Simulation summary

monoclinic Ca$_{4}$Pd$_{4}$Ge$_{3}$ (C2/c, No. 15) by DFT-r2SCAN → average QTAIM atomic volume of Ca 13.9 Å³, average QTAIM atomic volume of Pd 24.9 Å³, average QTAIM atomic volume of Ge 23.4 Å³
ScPdSn (P-62m) by DFT-r2SCAN → average QTAIM atomic volume of Sc 11.6 Å³, average QTAIM atomic volume of Pd 23.3 Å³, average QTAIM atomic volume of Sn 23.4 Å³
rhombohedral Ni$_{7}$(TeO$_{3}$)$_{6}$Cl$_{2}$ (R$\bar{3}$, No. 148) by r2SCAN+U → average QTAIM atomic volume of Ni 8.8 Å³, average QTAIM atomic volume of Te 21.0 Å³, average QTAIM atomic volume of Cl 26.4 Å³, average QTAIM atomic volume of O 13.6 Å³
trigonal MgTiPt (P$\bar{3}$m1, No. 164) by DFT-r2SCAN → average QTAIM atomic volume of Mg 5.8 Å³, average QTAIM atomic volume of Ti 10.9 Å³, average QTAIM atomic volume of Pt 33.3 Å³
monoclinic C$_{8}$H$_{12}$O$_{2}$ (P2$_{1}$/c, No. 14) by r2SCAN+rVV10 → average QTAIM atomic volume of C 7.4 Å³, average QTAIM atomic volume of H 6.4 Å³, average QTAIM atomic volume of O 12.4 Å³
hexagonal LiGeN (P6$_{3}$mc, No. 186) by r2SCAN+rVV10 → average QTAIM atomic volume of Li 3.4 Å³, average QTAIM atomic volume of Ge 17.6 Å³, average QTAIM atomic volume of N 14.8 Å³
orthorhombic Rb$_{2}$NiPt$_{2}$S$_{4}$ (Fmmm, No. 69) by r2SCAN+rVV10 → average QTAIM atomic volume of Rb 27.2 Å³, average QTAIM atomic volume of Ni 12.8 Å³, average QTAIM atomic volume of Pt 21.7 Å³, average QTAIM atomic volume of S 25.7 Å³
monoclinic Fe$_{2}$Ni$_{5}$Pd$_{5}$ (C2/m, No. 12) by DFT-r2SCAN → average QTAIM atomic volume of Fe 10.3 Å³, average QTAIM atomic volume of Ni 11.3 Å³, average QTAIM atomic volume of Pd 15.2 Å³
SrSc4Ag5 (P4/mmm) by DFT-r2SCAN → average QTAIM atomic volume of Sr 20.3 Å³, average QTAIM atomic volume of Sc 12.3 Å³, average QTAIM atomic volume of Ag 29.0 Å³
triclinic C$_{24}$H$_{34}$N$_{4}$NiS$_{4}$ (P$\bar{1}$, No. 2) by r2SCAN+rVV10 → average QTAIM atomic volume of N 10.8 Å³, average QTAIM atomic volume of H 6.8 Å³, average QTAIM atomic volume of Ni 14.2 Å³, average QTAIM atomic volume of C 9.7 Å³, average QTAIM atomic volume of S 28.3 Å³
cubic Rb4AcPa3O12 (Im-3m) by DFT-r2SCAN → average QTAIM atomic volume of Rb 24.0 Å³, average QTAIM atomic volume of Ac 20.9 Å³, average QTAIM atomic volume of Pa 15.6 Å³, average QTAIM atomic volume of O 16.1 Å³
monoclinic Bi$_{3}$Mn$_{2}$O$_{7}$ (P2$_{1}$, No. 4) by r2SCAN+U → average QTAIM atomic volume of Bi 19.7 Å³, average QTAIM atomic volume of Mn 9.8 Å³, average QTAIM atomic volume of O 13.8 Å³
triclinic C$_{15}$H$_{19}$CuN$_{3}$O$_{2}$ (P$\bar{1}$, No. 2) by r2SCAN+rVV10 → average QTAIM atomic volume of N 11.0 Å³, average QTAIM atomic volume of H 6.5 Å³, average QTAIM atomic volume of Cu 11.0 Å³, average QTAIM atomic volume of C 9.3 Å³, average QTAIM atomic volume of O 14.5 Å³
monoclinic Hf$_{3}$CoSi$_{3}$ (C2/m, No. 12) by DFT-r2SCAN → average QTAIM atomic volume of Hf 14.4 Å³, average QTAIM atomic volume of Co 13.7 Å³, average QTAIM atomic volume of Si 18.1 Å³
monoclinic Rb$_{3}$BiPu$_{2}$Se$_{6}$ (C2/m, No. 12) by r2SCAN+rVV10 → average QTAIM atomic volume of Rb 28.6 Å³, average QTAIM atomic volume of Bi 24.2 Å³, average QTAIM atomic volume of Pu 22.1 Å³, average QTAIM atomic volume of Se 37.8 Å³
tetragonal Sc$_{2}$Co$_{5}$InSi$_{2}$ (P4/mbm, No. 127) by DFT-r2SCAN → average QTAIM atomic volume of Sc 10.5 Å³, average QTAIM atomic volume of Co 15.0 Å³, average QTAIM atomic volume of In 17.8 Å³, average QTAIM atomic volume of Si 12.1 Å³